[PET-OMat-S (machine-learned potential)] CaFeNiAs2(100) (space group I-4m2), film 6.0 angstroms in thickness (remark: not the ground state): surface energy = 1.0 J m-2
[BLYP] TiMnRhGe(110) (space group F-43m), film 12.6 angstroms in thickness (remark: doubtful: it includes the strain energy of another functional's geometry): surface energy = 1.2 J m-2